DFT results

At the Boltzmann transport at a constant relaxation time (r2SCAN's bands fitted to HSE06's, without spin-orbit coupling) level, pyrite-type OsTe2 (temperature: 600, bands: hse06) shows a Seebeck coefficient α (no doping, 600 K) of -273 μV/K.

According to a constant relaxation time in r2SCAN with spin-orbit coupling, AuSbTe (space group C2/c, no. 15) (temperature: 600) has a Seebeck coefficient α (no doping, 600 K) of -47 μV/K.

At the Boltzmann transport at a constant relaxation time (r2SCAN's bands fitted to HSE06's, with spin-orbit coupling) level, WSi2 (space group C222) (temperature: 600, bands: hse06) shows a Seebeck coefficient α (no doping, 600 K) of -60 μV/K.

At the Boltzmann transport at a constant relaxation time (r2SCAN's bands fitted to HSE06's, with spin-orbit coupling) level, rock-salt LaN (space group Fm-3m) (temperature: 600, bands: hse06) shows a Seebeck coefficient α (no doping, 600 K) of -257 μV/K.

According to a constant relaxation time in r2SCAN with spin-orbit coupling, Tl2CuZnScTe4 (space group R3m) (temperature: 600) has a Seebeck coefficient α (no doping, 600 K) of 72 μV/K.

At the a constant relaxation time in r2SCAN with spin-orbit coupling level, HfSTe (space group P2/m, no. 10) (temperature: 600) shows a Seebeck coefficient α (no doping, 600 K) of -2 μV/K.

At the Boltzmann transport at a constant relaxation time (r2SCAN's bands fitted to HSE06's, with spin-orbit coupling) level, CsCuHfTe3 (space group P2_1/m, no. 11) (temperature: 600, bands: hse06) shows a Seebeck coefficient α (no doping, 600 K) of 45 μV/K.

According to a constant relaxation time in r2SCAN with spin-orbit coupling, CoGeTe (space group Pbca, no. 61) (temperature: 600) has a Seebeck coefficient α (no doping, 600 K) of -3 μV/K.

According to Boltzmann transport at a constant relaxation time (r2SCAN's bands fitted to HSE06's, with spin-orbit coupling), WC-type AsTa has a Seebeck coefficient α (no doping, 600 K) of 12 μV/K, an n-type conductivity mass at 600 K and a doping level of 10²⁰ cm⁻³ of 1.01 m₀, a Seebeck coefficient at 600 K and an electron concentration of 10²⁰ cm⁻³ in the constant relaxation time approximation of 6 μV/K, an inertial (conductivity) effective mass at 600 K with 10²⁰ holes/cm³ of 0.24 m₀, a Seebeck coefficient at 600 K and a hole concentration of 10²⁰ cm⁻³ in the constant relaxation time approximation of 19 μV/K and an n-type N_v*K* at 600 K and a carrier density of 10²⁰ cm⁻³ of 3.0.

According to Boltzmann transport at a constant relaxation time (r2SCAN's bands fitted to HSE06's, with spin-orbit coupling), Sb2Se3 (space group P-3m1, no. 164) (temperature: 600, bands: hse06) has a Seebeck coefficient α (no doping, 600 K) of -92 μV/K.